DFT results

SnCoAg₂ (P6₃/mmc)
functional: DFT-r2SCAN
density of states within about 0.2 eV of the Fermi level: 0.509 states/eV per atom
spin polarisation near the Fermi level: -32.89 %

HfSTe (P3̄m1)
functional: r²SCAN+rVV10
density of states within about 0.2 eV of the Fermi level: 0.250 states/eV per atom

Sc₂Si (Cmcm)
functional: r²SCAN+SOC
density of states within about 0.2 eV of the Fermi level: 0.501 states/eV per atom

IrCu7 (Fm-3m)
functional: DFT-HSE06
density of states within about 0.2 eV of the Fermi level: 0.295 states/eV per atom

ordered TaW₀.₅Mo₁.₅ (P4/mmm)
functional: LAK
density of states within about 0.2 eV of the Fermi level: 0.462 states/eV per atom

Zr₃TaC₂N₂ (Cmmm)
functional: DFT-HSE06
density of states within about 0.2 eV of the Fermi level: 0.260 states/eV per atom

Ga₂IrSc (Cmcm), uniaxial strain ∥ [010]: +3%
functional: r²SCAN+D3(BJ)-ATM
density of states within about 0.2 eV of the Fermi level: 0.564 states/eV per atom
energy relative to the unstrained cell: 6.207 meV/atom
uniaxial stress, positive in tension: 4.049 GPa

Zr₃SSe₃Te₂ (P3m1)
functional: HSE06+D3(BJ)
density of states within about 0.2 eV of the Fermi level: 0.149 states/eV per atom

η-Sn₄Au (Ccce), uniaxial strain ∥ [100]: +3%
functional: DFT-PBEsol
density of states within about 0.2 eV of the Fermi level: 0.470 states/eV per atom
uniaxial stress, positive in tension: 1.833 GPa

Ge₂Pb₇C (R3m)
functional: DFT-HSE06
density of states within about 0.2 eV of the Fermi level: 0.206 states/eV per atom

GeSiCSn (P3m1), at a pressure of 10 GPa
functional: DFT-r2SCAN
density of states within about 0.2 eV of the Fermi level: 0.026 states/eV per atom

CuInSn (P63mc), on the lattice of AuInSn
functional: AM05
density of states within about 0.2 eV of the Fermi level: 0.484 states/eV per atom

YAuNiGe2 (I-4m2), on the lattice of YCuNiGe2
functional: HSE03
density of states within about 0.2 eV of the Fermi level: 0.295 states/eV per atom

Ag₂AuPt (R3m)
functional: AM05
density of states within about 0.2 eV of the Fermi level: 0.345 states/eV per atom
mean Fermi velocity: 9.357 10⁵ m/s

SnPd₂Au₂Sb (I4mm)
functional: DFT-r2SCAN
density of states within about 0.2 eV of the Fermi level: 0.440 states/eV per atom

Ti₂Se (P4/nmm), keeping the Zr₂Se lattice
functional: revTPSS
density of states within about 0.2 eV of the Fermi level: 0.674 states/eV per atom

Pt₂Ta (Immm)
functional: HSEsol
density of states within about 0.2 eV of the Fermi level: 0.402 states/eV per atom
mean Fermi velocity: 7.714 10⁵ m/s

Ta3Sn (Pm-3n)
functional: DFT-HSE06
density of states within about 0.2 eV of the Fermi level: 0.818 states/eV per atom

Cu₂ZrGe (Fm3̄m)
functional: DFT-r2SCAN
density of states within about 0.2 eV of the Fermi level: 0.377 states/eV per atom
mean Fermi velocity: 5.576 10⁵ m/s

SnZnZrAg (Pmmm), keeping the MgZrZnSn lattice
functional: DFT-PBEsol
density of states within about 0.2 eV of the Fermi level: 0.357 states/eV per atom
mean Fermi velocity: 6.222 10⁵ m/s
Drude plasma energy (mean over directions): 4.647 eV
resistivity times mean free path, ρλ (mean over directions): 15.88 10⁻¹⁶ Ω m²

AgIrSc₂ (Fm3̄m)
functional: vdW-DF-cx
density of states within about 0.2 eV of the Fermi level: 0.601 states/eV per atom
mean Fermi velocity: 4.773 10⁵ m/s

Cr₇Mo (I4/mmm)
functional: DFT-r2SCAN
density of states within about 0.2 eV of the Fermi level: 0.617 states/eV per atom

HfPt2Ga (P63/mmc), on the lattice of TiPt2Ga
functional: DFT-PBEsol
density of states within about 0.2 eV of the Fermi level: 0.406 states/eV per atom

NaO3 (P21)
functional: DFT-PBEsol
density of states within about 0.2 eV of the Fermi level: 1.157 states/eV per atom

CoFeCrSi (F4̄3m)
functional: DFT-PBEsol
density of states within about 0.2 eV of the Fermi level: 0.732 states/eV per atom
mean Fermi velocity: 1.489 10⁵ m/s
spin polarisation near the Fermi level: 98.84 %
largest spin moment on one atom: 1.547 μB

PtMgZnSb (F4̄3m)
functional: N12
density of states within about 0.2 eV of the Fermi level: 0.451 states/eV per atom
mean Fermi velocity: 7.522 10⁵ m/s

Ti2PdN (R-3m)
functional: HSE12+SOC
density of states within about 0.2 eV of the Fermi level: 0.344 states/eV per atom
mean Fermi velocity: 4.992 10⁵ m/s

SnGaCo (F4̄3m)
functional: DFT-PBEsol
density of states within about 0.2 eV of the Fermi level: 0.673 states/eV per atom
mean Fermi velocity: 5.931 10⁵ m/s
shear modulus (Hill average): 45.15 GPa
Young's modulus (Hill average): 120.5 GPa
elastic constant C11: 182.1 GPa
elastic constant C12: 90.57 GPa

Mn₂SrSb₂ (P3̄m1), +2% (0001) biaxial strain, out-of-plane dimension fixed
functional: r²SCAN+SOC
remark: not the ground state
density of states within about 0.2 eV of the Fermi level: 0.507 states/eV per atom
largest spin moment on one atom: 4.148 μB
largest orbital moment on one atom, in size: 0.019 μB

Nb2AuC (R-3m)
functional: DFT-HSE06
density of states within about 0.2 eV of the Fermi level: 0.414 states/eV per atom
mean Fermi velocity: 5.821 10⁵ m/s

AlGa₂InN₂As₂ (Pm), keeping the InGa₂AlN₂P₂ lattice
functional: DFT-HSE06
density of states within about 0.2 eV of the Fermi level: 0.075 states/eV per atom

CuBa₂Se₃ (Immm)
functional: DFT-r2SCAN
density of states within about 0.2 eV of the Fermi level: 0.121 states/eV per atom